Relaxed structures from a DFT study of a Ga vacancy near the interface of pseudomorphic Al0.5Ga0.5N on GaN(0001)

They can include metastable forms and reference structures, such as a clean host or a free molecule. Learned potentials proposed many of the starting structures, and made any amorphous part.

A periodic cell (Al40Ga119N160, charge +3), relaxed in HSE06:
319
Lattice="12.7344 0 0 0 11.0283 0 0 0 25.6158" pbc="T T T"
N 3.178 1.85 0.681
N 6.341 1.846 0.74
N 9.512 1.852 0.678
N 1.594 4.613 0.692
N 4.755 4.601 0.744
N 7.934 4.601 0.683
N 11.117 4.623 0.723
N 3.178 7.372 0.745
N 6.348 7.356 0.688
N 9.535 7.361 0.728
N 12.725 7.37 0.698
N 1.587 10.109 0.725
N 4.756 10.12 0.704
N 7.945 10.119 0.73
N 11.131 10.099 0.687
N 12.715 1.853 0.79
Ga 1.62 0.91 1.266
Ga 4.752 0.924 1.343
Ga 7.929 0.927 1.334
Ga 11.072 0.902 1.251
Ga 3.17 3.671 1.34
Ga 6.352 3.687 1.341
Ga 9.52 3.691 1.311
Ga 12.722 3.746 1.27
Ga 4.768 6.441 1.346
Ga 7.935 6.437 1.318
Ga 1.583 6.454 1.326
Ga 11.132 6.464 1.333
Ga 6.348 9.19 1.323
Ga 9.53 9.194 1.329
Ga 12.731 9.202 1.335
Ga 3.178 9.204 1.358
N 1.566 0.935 3.276
N 4.716 0.929 3.34
N 7.925 0.929 3.308
N 11.086 0.921 3.284
N 3.149 3.641 3.344
N 6.343 3.683 3.31
N 9.531 3.692 3.291
N 12.712 3.722 3.298
N 1.58 6.448 3.305
N 4.752 6.432 3.318
N 7.943 6.437 3.292
N 11.144 6.465 3.309
N 0.017 9.235 3.34
N 3.151 9.227 3.349
N 6.352 9.189 3.296
N 9.542 9.204 3.301
Ga 12.692 1.861 3.421
Ga 6.325 1.848 3.924
Ga 9.502 1.863 3.899
Ga 1.588 4.618 3.91
Ga 4.748 4.589 3.935
Ga 7.93 4.606 3.923
Ga 11.105 4.629 3.896
Ga 6.353 7.349 3.927
Ga 0.003 7.384 3.931
Ga 3.174 7.373 3.927
Ga 9.528 7.361 3.906
Ga 4.778 10.109 3.938
Ga 7.94 10.113 3.916
Ga 11.127 10.109 3.904
Ga 3.114 1.808 3.98
Ga 1.59 10.184 3.974
N 6.294 1.835 5.891
N 9.518 1.866 5.871
N 4.699 4.534 5.901
N 1.587 4.612 5.878
N 7.934 4.583 5.887
N 11.119 4.629 5.871
N 6.355 7.321 5.889
N 0.034 7.448 5.902
N 3.18 7.404 5.892
N 9.536 7.352 5.874
N 4.822 10.086 5.893
N 7.965 10.112 5.886
N 11.154 10.122 5.872
N 2.95 1.591 6.062
N 1.701 10.433 6.06
Ga 7.874 0.914 6.528
Ga 6.334 3.671 6.536
Ga 9.52 3.702 6.541
Ga 4.756 6.411 6.53
Ga 7.944 6.417 6.529
Ga 1.62 6.508 6.539
Ga 11.138 6.526 6.528
Ga 6.388 9.155 6.534
Ga 9.52 9.158 6.529
N 1.73 0.839 6.59
Ga 4.756 0.85 6.568
Ga 10.814 0.758 6.626
Ga 3.111 3.611 6.566
Ga 12.719 4.048 6.631
Ga 3.25 9.233 6.568
Ga 0.038 9.304 6.564
N 1.694 0.86 8.14
N 4.823 0.888 8.494
N 7.984 0.914 8.473
N 11.158 0.913 8.454
N 0.013 3.672 8.46
N 3.185 3.654 8.485
N 6.376 3.664 8.483
N 9.561 3.676 8.477
N 1.606 6.423 8.477
N 4.787 6.411 8.478
N 7.976 6.425 8.476
N 11.163 6.431 8.471
N 0.026 9.198 8.482
N 3.234 9.162 8.496
N 6.399 9.171 8.481
N 9.576 9.187 8.473
Ga 0.061 1.804 8.995
Ga 3.239 1.812 9.069
Ga 6.393 1.833 9.142
Ga 9.547 1.857 9.148
Ga 4.791 4.582 9.132
Ga 7.959 4.596 9.132
Ga 11.123 4.601 9.15
Ga 0.02 7.347 9.13
Ga 3.211 7.329 9.143
Ga 6.383 7.336 9.13
Ga 9.556 7.343 9.134
Ga 1.645 10.077 9.072
Ga 7.976 10.099 9.134
Ga 11.163 10.079 9.149
Ga 1.63 4.599 9.152
Ga 4.823 10.084 9.152
N 0.041 1.814 10.959
N 3.19 1.817 11.012
N 1.612 10.117 11.018
N 6.383 1.829 11.081
N 9.574 1.834 11.07
N 1.606 4.589 11.069
N 4.782 4.581 11.074
N 7.974 4.589 11.072
N 11.156 4.585 11.074
N 3.193 7.34 11.08
N 6.382 7.341 11.072
N 9.565 7.343 11.075
N 0.018 7.351 11.065
N 4.801 10.097 11.081
N 7.975 10.101 11.076
N 11.161 10.105 11.068
Ga 1.612 0.911 11.697
Ga 4.787 0.907 11.718
Ga 7.976 0.909 11.726
Ga 11.172 0.917 11.701
Ga 0.019 3.653 11.689
Ga 3.196 3.655 11.715
Ga 6.381 3.67 11.723
Ga 9.557 3.672 11.737
Ga 1.602 6.427 11.736
Ga 4.79 6.423 11.723
Ga 7.969 6.424 11.733
Ga 11.161 6.433 11.723
Ga 0.024 9.189 11.715
Ga 3.201 9.186 11.707
Ga 6.386 9.175 11.737
Ga 9.565 9.183 11.724
N 1.631 0.933 13.635
N 0.04 3.677 13.632
N 3.22 9.205 13.649
N 4.751 0.899 13.672
N 8.003 0.932 13.662
N 11.133 0.902 13.657
N 3.162 3.646 13.668
N 6.407 3.69 13.662
N 9.531 3.655 13.684
N 1.57 6.408 13.683
N 4.815 6.444 13.663
N 7.94 6.411 13.686
N 11.186 6.445 13.659
N 6.349 9.167 13.687
N 9.595 9.204 13.661
N 12.721 9.171 13.667
Ga 0.016 1.833 14.287
Al 3.19 1.831 14.271
Ga 6.378 1.835 14.289
Al 9.564 1.832 14.272
Al 1.598 4.583 14.265
Ga 4.785 4.589 14.289
Al 7.966 4.59 14.28
Ga 11.159 4.589 14.285
Al 0.01 7.349 14.274
Ga 3.195 7.35 14.289
Al 6.375 7.345 14.28
Ga 9.564 7.349 14.294
Ga 1.606 10.108 14.287
Al 4.782 10.104 14.27
Ga 7.973 10.105 14.295
Al 11.156 10.107 14.267
N 3.154 1.816 16.16
N 9.528 1.816 16.162
N 0.036 1.852 16.235
N 6.4 1.851 16.239
N 1.563 4.571 16.157
N 4.806 4.608 16.239
N 7.933 4.573 16.168
N 11.18 4.608 16.236
N 6.34 7.33 16.168
N 12.708 7.334 16.163
N 3.216 7.368 16.238
N 9.586 7.367 16.242
N 1.626 10.127 16.236
N 4.747 10.088 16.161
N 7.994 10.124 16.243
N 11.118 10.091 16.158
Al 1.602 0.921 16.812
Ga 4.769 0.911 16.813
Al 7.97 0.921 16.809
Ga 11.14 0.912 16.816
Al 0.011 3.677 16.811
Ga 3.176 3.667 16.814
Al 6.376 3.677 16.809
Ga 9.548 3.668 16.814
Ga 1.587 6.424 16.811
Al 4.784 6.434 16.809
Ga 7.954 6.426 16.817
Al 11.154 6.434 16.809
Al 3.193 9.192 16.809
Ga 6.362 9.183 16.814
Al 9.563 9.193 16.809
Ga 12.73 9.185 16.814
N 1.625 0.94 18.706
N 7.994 0.941 18.703
N 0.035 3.695 18.705
N 6.4 3.697 18.702
N 4.809 6.453 18.702
N 11.178 6.452 18.703
N 3.216 9.211 18.703
N 9.587 9.212 18.703
N 4.742 0.902 18.771
N 11.113 0.903 18.774
N 3.15 3.658 18.773
N 9.521 3.659 18.773
N 1.56 6.414 18.77
N 7.928 6.417 18.773
N 6.335 9.173 18.771
N 12.704 9.174 18.773
Ga 0.008 1.844 19.343
Al 3.177 1.836 19.341
Ga 6.374 1.844 19.337
Al 9.545 1.836 19.34
Al 1.585 4.593 19.341
Ga 4.783 4.601 19.338
Al 7.952 4.593 19.337
Ga 11.151 4.601 19.34
Al 12.729 7.35 19.337
Ga 3.191 7.357 19.338
Al 6.36 7.351 19.338
Ga 9.559 7.358 19.337
Ga 1.601 10.116 19.341
Al 4.769 10.107 19.337
Ga 7.966 10.115 19.337
Al 11.137 10.108 19.34
N 3.143 1.821 21.24
N 9.512 1.821 21.24
N 1.551 4.58 21.241
N 7.917 4.578 21.235
N 6.326 7.336 21.236
N 12.697 7.336 21.234
N 4.736 10.093 21.234
N 11.103 10.095 21.24
N 0.025 1.861 21.315
N 6.391 1.86 21.303
N 4.8 4.617 21.304
N 11.169 4.617 21.31
N 3.209 7.374 21.305
N 9.576 7.374 21.304
N 1.618 10.133 21.31
N 7.983 10.13 21.304
Al 1.591 0.927 21.87
Ga 4.762 0.915 21.86
Al 7.954 0.925 21.863
Ga 11.127 0.918 21.865
Al 0 3.685 21.87
Ga 3.171 3.676 21.86
Al 6.364 3.683 21.865
Ga 9.533 3.677 21.857
Ga 1.579 6.435 21.863
Al 4.774 6.44 21.866
Ga 7.942 6.432 21.859
Al 11.143 6.444 21.862
Al 3.187 9.196 21.864
Ga 6.351 9.188 21.863
Al 9.548 9.197 21.863
Ga 12.72 9.187 21.858
N 1.614 0.947 23.785
N 4.731 0.903 23.831
N 7.977 0.946 23.767
N 11.098 0.907 23.849
N 0.026 3.705 23.787
N 3.142 3.665 23.831
N 6.387 3.701 23.771
N 9.503 3.666 23.828
N 1.551 6.425 23.837
N 7.914 6.421 23.829
N 4.799 6.458 23.773
N 11.17 6.467 23.768
N 3.213 9.216 23.77
N 6.321 9.177 23.835
N 9.574 9.218 23.768
N 12.693 9.176 23.829
Al 3.18 1.848 24.381
Ga 6.356 1.847 24.383
Al 9.523 1.848 24.378
Ga 12.726 1.85 24.378
Al 1.591 4.607 24.386
Ga 4.769 4.605 24.387
Al 7.939 4.602 24.387
Ga 11.126 4.615 24.365
Ga 3.184 7.365 24.387
Al 6.352 7.356 24.392
Ga 9.541 7.362 24.375
Al 12.724 7.36 24.393
Ga 1.59 10.107 24.367
Al 4.762 10.115 24.399
Ga 7.95 10.118 24.377
Al 11.13 10.103 24.383

A periodic cell (Al40Ga119N160, charge +2, net moment 1 μB), relaxed in HSE06:
319
Lattice="12.7344 0 0 0 11.0283 0 0 0 25.6158" pbc="T T T"
N 9.582 1.843 0.699
N 3.211 1.855 0.687
N 6.396 1.852 0.73
N 1.606 4.601 0.706
N 4.799 4.616 0.732
N 7.984 4.604 0.684
N 11.176 4.599 0.749
N 0.015 7.369 0.707
N 3.197 7.376 0.747
N 6.382 7.364 0.686
N 9.574 7.358 0.735
N 4.781 10.121 0.701
N 7.978 10.119 0.731
N 11.161 10.118 0.709
N 0.033 1.842 0.755
N 1.608 10.134 0.755
Ga 1.642 0.947 1.343
Ga 4.799 0.935 1.321
Ga 7.99 0.93 1.338
Ga 11.167 0.924 1.346
Ga 3.208 3.689 1.324
Ga 6.397 3.696 1.333
Ga 9.568 3.683 1.332
Ga 1.604 6.441 1.337
Ga 7.97 6.441 1.326
Ga 4.796 6.457 1.342
Ga 0.016 9.203 1.349
Ga 6.378 9.199 1.326
Ga 9.568 9.196 1.342
Ga 0.028 3.676 1.363
Ga 11.165 6.441 1.351
Ga 3.195 9.213 1.36
N 4.816 0.944 3.301
N 8.002 0.929 3.303
N 11.2 0.923 3.346
N 1.69 0.973 3.349
N 3.222 3.702 3.304
N 6.399 3.701 3.294
N 9.58 3.682 3.303
N 1.606 6.437 3.311
N 7.968 6.446 3.295
N 11.171 6.43 3.322
N 4.782 6.474 3.307
N 6.369 9.211 3.297
N 9.564 9.191 3.307
N 0.038 3.64 3.362
N 0.032 9.22 3.35
N 3.165 9.236 3.359
Ga 0.081 1.795 3.942
Ga 9.586 1.849 3.929
Ga 6.419 1.866 3.909
Ga 1.624 4.601 3.927
Ga 4.818 4.636 3.912
Ga 7.99 4.611 3.923
Ga 11.173 4.583 3.937
Ga 9.564 7.348 3.925
Ga 0.022 7.359 3.934
Ga 3.186 7.381 3.933
Ga 6.383 7.375 3.927
Ga 4.79 10.136 3.922
Ga 7.969 10.118 3.92
Ga 11.14 10.102 3.94
Ga 1.592 10.194 3.941
Ga 3.282 1.896 3.973
N 9.592 1.831 5.893
N 6.401 1.871 5.868
N 1.649 4.545 5.888
N 11.22 4.518 5.904
N 4.806 4.641 5.871
N 7.997 4.603 5.884
N 9.566 7.321 5.889
N 0.024 7.352 5.898
N 3.148 7.443 5.9
N 6.361 7.386 5.888
N 7.945 10.114 5.883
N 11.098 10.071 5.898
N 4.731 10.193 5.881
N 0.22 1.543 6.086
N 1.441 10.437 6.085
Ga 4.744 1.037 6.438
Ga 3.271 3.605 6.441
Ga 7.962 0.919 6.519
Ga 6.396 3.706 6.507
Ga 9.573 3.669 6.532
Ga 1.613 6.423 6.531
Ga 7.953 6.437 6.521
Ga 11.156 6.395 6.525
Ga 4.765 6.478 6.518
Ga 6.343 9.226 6.518
Ga 9.504 9.152 6.53
Ga 11.086 0.834 6.568
Ga 0.093 3.636 6.571
Ga 12.637 9.158 6.568
Ga 3.182 9.284 6.566
N 1.181 0.676 6.694
N 1.417 0.813 8.095
N 4.736 0.92 8.404
N 3.168 3.649 8.406
N 7.928 0.908 8.471
N 11.084 0.881 8.491
N 6.356 3.675 8.461
N 9.538 3.662 8.479
N 12.73 3.651 8.488
N 1.58 6.413 8.474
N 4.752 6.431 8.468
N 7.937 6.427 8.473
N 11.125 6.405 8.476
N 12.676 9.147 8.49
N 3.156 9.191 8.484
N 6.334 9.192 8.467
N 9.514 9.168 8.481
Ga 3.194 1.847 9.027
Ga 6.343 1.841 9.095
Ga 9.503 1.833 9.13
Ga 12.65 1.822 9.076
Ga 1.594 4.579 9.107
Ga 4.768 4.59 9.094
Ga 7.946 4.592 9.116
Ga 11.119 4.578 9.127
Ga 3.168 7.336 9.121
Ga 9.528 7.33 9.124
Ga 12.712 7.306 9.13
Ga 6.35 7.35 9.112
Ga 1.537 10.039 9.076
Ga 4.759 10.116 9.104
Ga 7.928 10.098 9.121
Ga 11.09 10.075 9.146
N 3.134 1.811 10.97
N 6.334 1.827 11.047
N 12.722 1.81 11.014
N 1.583 4.582 11.047
N 4.749 4.579 11.046
N 1.561 10.112 11.013
N 4.756 10.108 11.045
N 9.53 1.829 11.07
N 7.944 4.586 11.062
N 11.127 4.577 11.071
N 3.161 7.345 11.064
N 6.349 7.345 11.06
N 9.533 7.335 11.073
N 12.722 7.337 11.069
N 7.934 10.098 11.07
N 11.119 10.093 11.077
Ga 1.568 0.905 11.693
Ga 4.744 0.91 11.691
Ga 7.932 0.909 11.706
Ga 11.117 0.903 11.712
Ga 3.163 3.656 11.691
Ga 6.349 3.668 11.697
Ga 9.529 3.666 11.723
Ga 12.725 3.66 11.69
Ga 1.577 6.418 11.718
Ga 4.759 6.423 11.7
Ga 7.937 6.422 11.719
Ga 11.127 6.419 11.715
Ga 3.165 9.188 11.687
Ga 6.343 9.18 11.715
Ga 9.524 9.174 11.717
Ga 12.711 9.175 11.712
N 1.609 0.929 13.631
N 0.021 3.679 13.636
N 6.383 3.687 13.643
N 4.792 6.441 13.646
N 3.196 9.204 13.633
N 4.723 0.899 13.651
N 7.972 0.93 13.651
N 11.103 0.896 13.668
N 3.141 3.641 13.651
N 9.508 3.652 13.678
N 1.551 6.404 13.672
N 7.915 6.409 13.677
N 11.162 6.442 13.657
N 6.319 9.167 13.672
N 9.566 9.2 13.659
N 12.696 9.166 13.667
Al 3.168 1.829 14.261
Ga 6.352 1.834 14.275
Al 9.536 1.831 14.265
Ga 12.725 1.831 14.28
Al 1.581 4.581 14.257
Ga 4.764 4.587 14.273
Al 7.944 4.588 14.266
Ga 11.136 4.586 14.28
Ga 3.175 7.348 14.275
Al 6.352 7.345 14.265
Ga 9.54 7.344 14.286
Al 12.723 7.343 14.266
Ga 1.582 10.104 14.279
Al 4.757 10.104 14.256
Ga 7.945 10.104 14.283
Al 11.13 10.101 14.264
N 4.734 10.089 16.15
N 0.024 1.85 16.23
N 3.143 1.815 16.152
N 9.513 1.814 16.157
N 6.386 1.85 16.228
N 1.554 4.57 16.151
N 4.795 4.607 16.227
N 7.919 4.572 16.158
N 11.168 4.606 16.232
N 6.327 7.33 16.157
N 12.697 7.33 16.157
N 3.206 7.367 16.228
N 9.574 7.364 16.238
N 1.614 10.124 16.229
N 7.98 10.122 16.235
N 11.105 10.087 16.156
Al 1.592 0.919 16.806
Ga 4.758 0.91 16.808
Al 7.958 0.919 16.803
Ga 11.128 0.909 16.809
Al 0.002 3.675 16.804
Ga 3.168 3.666 16.808
Al 6.365 3.676 16.802
Ga 9.536 3.667 16.808
Ga 1.578 6.423 16.806
Al 4.774 6.433 16.801
Ga 7.943 6.424 16.81
Al 11.144 6.432 16.805
Al 3.183 9.191 16.802
Ga 6.349 9.182 16.807
Al 9.551 9.19 16.805
Ga 12.72 9.181 16.81
N 1.627 0.939 18.699
N 7.993 0.94 18.697
N 0.036 3.695 18.698
N 6.401 3.696 18.697
N 4.808 6.453 18.696
N 11.178 6.452 18.699
N 3.217 9.21 18.697
N 9.586 9.211 18.699
N 4.743 0.901 18.766
N 11.113 0.901 18.767
N 3.152 3.657 18.766
N 9.521 3.658 18.767
N 1.561 6.414 18.765
N 7.928 6.415 18.768
N 6.334 9.173 18.765
N 12.704 9.172 18.768
Ga 0.01 1.843 19.34
Al 3.179 1.835 19.339
Ga 6.377 1.843 19.337
Al 9.547 1.835 19.337
Al 1.587 4.593 19.339
Ga 4.784 4.601 19.337
Al 7.955 4.592 19.336
Ga 11.153 4.6 19.339
Al 6.362 7.35 19.336
Al 12.731 7.349 19.339
Ga 3.192 7.357 19.338
Ga 9.561 7.357 19.338
Ga 1.601 10.114 19.34
Al 4.77 10.106 19.337
Ga 7.968 10.114 19.337
Al 11.139 10.106 19.339
N 3.156 1.823 21.236
N 9.526 1.821 21.234
N 1.564 4.58 21.236
N 7.933 4.578 21.233
N 6.338 7.337 21.232
N 12.708 7.337 21.237
N 4.746 10.093 21.233
N 11.117 10.093 21.236
N 0.038 1.859 21.306
N 6.405 1.859 21.302
N 4.812 4.618 21.302
N 11.182 4.616 21.305
N 3.219 7.375 21.304
N 9.59 7.373 21.304
N 1.628 10.131 21.306
N 7.997 10.13 21.303
Al 1.605 0.927 21.871
Ga 4.775 0.917 21.865
Al 7.974 0.927 21.868
Ga 11.142 0.917 21.87
Al 0.014 3.683 21.872
Ga 3.181 3.677 21.866
Al 6.381 3.684 21.866
Ga 9.551 3.674 21.867
Ga 1.589 6.432 21.871
Al 4.787 6.442 21.868
Ga 7.957 6.432 21.863
Al 11.157 6.44 21.872
Al 3.195 9.198 21.871
Ga 6.364 9.19 21.865
Al 9.565 9.197 21.87
Ga 12.732 9.189 21.871
N 1.642 0.947 23.776
N 4.757 0.907 23.833
N 8.013 0.948 23.77
N 11.128 0.905 23.84
N 0.051 3.7 23.777
N 3.163 3.667 23.834
N 6.417 3.706 23.767
N 9.535 3.663 23.835
N 1.57 6.421 23.842
N 7.938 6.422 23.829
N 4.82 6.466 23.77
N 11.194 6.459 23.776
N 3.228 9.221 23.775
N 6.344 9.181 23.832
N 9.602 9.218 23.773
N 12.715 9.179 23.842
Ga 0.022 1.847 24.395
Al 3.199 1.847 24.392
Al 9.568 1.843 24.402
Ga 6.39 1.85 24.383
Al 1.602 4.6 24.405
Ga 4.796 4.61 24.384
Al 7.973 4.602 24.394
Ga 11.166 4.603 24.395
Al 0.01 7.36 24.408
Ga 3.2 7.367 24.393
Al 6.377 7.36 24.395
Ga 9.57 7.361 24.388
Ga 1.609 10.123 24.395
Al 4.783 10.116 24.401
Ga 7.978 10.12 24.385
Al 11.154 10.115 24.408

A periodic cell (Al40Ga119N160, charge +2, net moment 1 μB), relaxed in HSE06:
319
Lattice="12.7344 0 0 0 11.0283 0 0 0 25.6158" pbc="T T T"
N 3.154 1.84 0.709
N 6.339 1.845 0.743
N 9.525 1.85 0.686
N 12.709 1.858 0.731
N 1.577 4.601 0.706
N 4.75 4.6 0.749
N 7.934 4.604 0.684
N 11.126 4.616 0.731
N 6.347 7.356 0.69
N 9.539 7.367 0.73
N 12.725 7.374 0.702
N 4.756 10.118 0.709
N 7.948 10.119 0.731
N 11.136 10.121 0.7
N 3.172 7.371 0.752
N 1.583 10.134 0.755
Ga 1.555 0.947 1.342
Ga 4.745 0.924 1.346
Ga 7.94 0.93 1.338
Ga 11.113 0.934 1.32
Ga 3.159 3.671 1.349
Ga 6.353 3.688 1.345
Ga 9.524 3.69 1.319
Ga 12.713 3.695 1.337
Ga 1.574 6.441 1.336
Ga 7.942 6.441 1.326
Ga 11.134 6.457 1.341
Ga 6.353 9.191 1.328
Ga 9.543 9.205 1.339
Ga 12.726 9.208 1.346
Ga 4.765 6.442 1.351
Ga 3.171 9.209 1.363
N 4.717 0.923 3.346
N 7.922 0.929 3.303
N 11.1 0.944 3.3
N 1.501 0.972 3.348
N 6.341 3.684 3.311
N 9.522 3.699 3.286
N 12.698 3.704 3.311
N 1.577 6.437 3.311
N 4.753 6.43 3.322
N 7.949 6.446 3.295
N 11.142 6.473 3.307
N 0.021 9.234 3.35
N 6.356 9.189 3.299
N 9.551 9.213 3.305
N 3.148 3.637 3.354
N 3.154 9.222 3.358
Ga 3.106 1.796 3.948
Ga 6.335 1.848 3.925
Ga 9.502 1.867 3.913
Ga 1.564 4.601 3.927
Ga 4.746 4.583 3.936
Ga 7.933 4.611 3.923
Ga 11.101 4.636 3.911
Ga 6.356 7.349 3.929
Ga 0 7.382 3.936
Ga 3.165 7.358 3.931
Ga 9.538 7.374 3.923
Ga 4.783 10.103 3.939
Ga 7.95 10.117 3.92
Ga 11.133 10.136 3.922
Ga 1.592 10.194 3.941
Ga 12.639 1.894 3.963
N 6.328 1.831 5.891
N 9.52 1.871 5.87
N 1.537 4.545 5.888
N 4.7 4.518 5.903
N 7.925 4.603 5.884
N 11.114 4.641 5.871
N 6.356 7.321 5.891
N 0.039 7.444 5.902
N 3.163 7.353 5.896
N 9.56 7.385 5.886
N 4.824 10.072 5.897
N 7.976 10.113 5.883
N 11.191 10.194 5.881
N 2.967 1.543 6.087
N 1.745 10.437 6.085
Ga 11.181 1.04 6.438
Ga 12.649 3.604 6.443
Ga 7.959 0.919 6.519
Ga 6.347 3.669 6.531
Ga 9.524 3.707 6.507
Ga 1.574 6.423 6.531
Ga 4.764 6.395 6.525
Ga 7.969 6.438 6.521
Ga 11.155 6.478 6.518
Ga 6.417 9.152 6.53
Ga 9.579 9.226 6.518
Ga 4.835 0.835 6.567
Ga 3.093 3.637 6.57
Ga 3.284 9.158 6.568
Ga 0.005 9.285 6.566
N 2.003 0.677 6.694
N 1.769 0.814 8.095
N 11.185 0.921 8.404
N 0.018 3.649 8.41
N 4.838 0.882 8.491
N 7.992 0.908 8.471
N 3.191 3.651 8.485
N 6.383 3.662 8.481
N 9.565 3.675 8.458
N 1.607 6.413 8.474
N 4.795 6.406 8.476
N 7.984 6.427 8.473
N 11.168 6.431 8.468
N 3.245 9.147 8.492
N 0.03 9.192 8.482
N 6.407 9.168 8.479
N 9.587 9.192 8.469
Ga 12.726 1.846 9.031
Ga 3.271 1.824 9.073
Ga 6.418 1.832 9.133
Ga 9.577 1.842 9.092
Ga 1.595 4.579 9.108
Ga 4.799 4.578 9.126
Ga 7.977 4.593 9.116
Ga 11.15 4.59 9.094
Ga 0.019 7.338 9.118
Ga 3.209 7.305 9.133
Ga 6.393 7.331 9.121
Ga 9.57 7.349 9.115
Ga 1.647 10.04 9.075
Ga 4.833 10.075 9.146
Ga 7.991 10.099 9.121
Ga 11.164 10.117 9.104
N 0.051 1.81 10.977
N 3.198 1.812 11.008
N 9.586 1.83 11.042
N 1.608 4.582 11.047
N 11.166 4.58 11.046
N 1.62 10.112 11.013
N 11.169 10.108 11.045
N 6.39 1.826 11.075
N 4.788 4.577 11.071
N 7.981 4.586 11.062
N 0.025 7.348 11.059
N 3.198 7.334 11.074
N 6.387 7.338 11.068
N 9.571 7.343 11.065
N 4.806 10.093 11.077
N 7.981 10.098 11.07
Ga 1.622 0.905 11.692
Ga 4.798 0.904 11.712
Ga 7.991 0.909 11.706
Ga 11.171 0.91 11.692
Ga 0.023 3.659 11.68
Ga 3.195 3.657 11.701
Ga 6.391 3.668 11.712
Ga 9.57 3.666 11.708
Ga 1.605 6.418 11.718
Ga 4.797 6.419 11.715
Ga 7.979 6.422 11.719
Ga 11.164 6.423 11.7
Ga 0.021 9.186 11.698
Ga 3.209 9.177 11.701
Ga 6.396 9.172 11.728
Ga 9.577 9.182 11.704
N 1.638 0.929 13.631
N 0.045 3.676 13.627
N 11.19 6.441 13.645
N 3.225 9.201 13.644
N 9.602 9.202 13.649
N 4.757 0.896 13.667
N 8.009 0.93 13.65
N 11.137 0.899 13.652
N 3.166 3.643 13.659
N 6.413 3.687 13.655
N 9.538 3.652 13.667
N 1.575 6.404 13.672
N 4.82 6.442 13.657
N 7.945 6.409 13.677
N 6.355 9.165 13.682
N 12.725 9.169 13.657
Ga 0.02 1.832 14.277
Al 3.197 1.829 14.264
Ga 6.386 1.833 14.279
Al 9.569 1.832 14.26
Al 1.603 4.582 14.257
Ga 4.79 4.586 14.28
Al 7.974 4.588 14.267
Ga 11.162 4.587 14.273
Al 0.013 7.345 14.26
Ga 3.199 7.345 14.281
Al 6.381 7.343 14.272
Ga 9.57 7.347 14.28
Ga 1.609 10.104 14.279
Al 4.788 10.101 14.264
Ga 7.98 10.104 14.282
Al 11.16 10.105 14.257
N 3.159 1.814 16.154
N 6.405 1.85 16.232
N 9.531 1.815 16.153
N 0.04 1.851 16.227
N 1.567 4.57 16.15
N 4.81 4.606 16.232
N 7.937 4.572 16.159
N 11.183 4.607 16.227
N 6.344 7.329 16.162
N 12.712 7.332 16.152
N 3.22 7.366 16.232
N 9.59 7.366 16.232
N 1.63 10.124 16.229
N 4.751 10.087 16.156
N 7.998 10.122 16.234
N 11.122 10.089 16.15
Al 1.606 0.919 16.805
Ga 4.774 0.909 16.809
Al 7.974 0.919 16.802
Ga 11.143 0.91 16.808
Al 0.015 3.676 16.803
Ga 3.181 3.666 16.809
Al 6.38 3.675 16.803
Ga 9.552 3.667 16.807
Ga 1.59 6.423 16.805
Al 4.788 6.432 16.805
Ga 7.96 6.424 16.81
Al 11.158 6.433 16.801
Ga -0.001 9.182 16.807
Al 3.197 9.19 16.805
Ga 6.366 9.182 16.809
Al 9.567 9.191 16.802
N 1.628 0.939 18.699
N 7.996 0.94 18.697
N 0.037 3.695 18.697
N 6.403 3.696 18.697
N 4.811 6.452 18.699
N 11.181 6.453 18.696
N 3.22 9.21 18.698
N 9.589 9.211 18.696
N 4.745 0.901 18.767
N 11.115 0.901 18.766
N 3.153 3.657 18.767
N 9.523 3.658 18.765
N 1.563 6.414 18.765
N 7.93 6.416 18.768
N 6.338 9.173 18.767
N 12.707 9.172 18.765
Ga 0.011 1.844 19.339
Al 3.179 1.835 19.339
Ga 6.377 1.843 19.338
Al 9.547 1.836 19.336
Al 1.588 4.593 19.338
Ga 4.785 4.6 19.339
Al 7.955 4.592 19.336
Ga 11.153 4.601 19.337
Al 6.362 7.35 19.337
Al 12.732 7.349 19.337
Ga 3.193 7.357 19.339
Ga 9.562 7.358 19.336
Ga 1.603 10.114 19.34
Al 4.771 10.107 19.339
Ga 7.97 10.115 19.337
Al 11.14 10.107 19.337
N 3.144 1.822 21.236
N 9.511 1.821 21.233
N 1.554 4.58 21.235
N 7.919 4.578 21.233
N 6.327 7.336 21.234
N 12.698 7.337 21.234
N 4.736 10.093 21.236
N 11.106 10.093 21.233
N 0.026 1.861 21.305
N 6.391 1.859 21.303
N 4.8 4.616 21.304
N 11.17 4.618 21.302
N 3.21 7.375 21.306
N 9.579 7.375 21.302
N 1.619 10.132 21.305
N 7.985 10.131 21.303
Al 1.592 0.927 21.871
Ga 4.76 0.917 21.869
Al 7.957 0.927 21.867
Ga 11.127 0.917 21.865
Al 0.001 3.686 21.869
Ga 3.169 3.674 21.869
Al 6.365 3.683 21.869
Ga 9.536 3.676 21.863
Ga 1.579 6.432 21.871
Al 4.775 6.44 21.871
Ga 7.945 6.432 21.863
Al 11.145 6.443 21.868
Al 3.184 9.198 21.873
Ga 6.352 9.189 21.867
Al 9.553 9.198 21.867
Ga 12.722 9.19 21.868
N 1.615 0.947 23.776
N 4.727 0.905 23.839
N 7.979 0.948 23.77
N 11.097 0.907 23.833
N 0.026 3.707 23.772
N 3.138 3.661 23.839
N 6.387 3.702 23.773
N 9.506 3.666 23.829
N 1.55 6.421 23.842
N 7.915 6.422 23.829
N 4.798 6.458 23.776
N 11.172 6.466 23.77
N 3.208 9.219 23.779
N 6.321 9.178 23.836
N 9.579 9.22 23.77
N 12.695 9.181 23.837
Al 3.167 1.842 24.405
Ga 6.356 1.847 24.391
Al 9.533 1.846 24.393
Ga 12.724 1.852 24.381
Al 1.579 4.601 24.405
Ga 4.766 4.603 24.395
Al 7.942 4.602 24.393
Ga 11.135 4.61 24.383
Ga 3.18 7.365 24.398
Al 6.353 7.356 24.398
Ga 9.546 7.364 24.384
Al 12.723 7.363 24.404
Ga 1.588 10.122 24.395
Al 4.761 10.115 24.407
Ga 7.954 10.119 24.385
Al 11.132 10.116 24.401
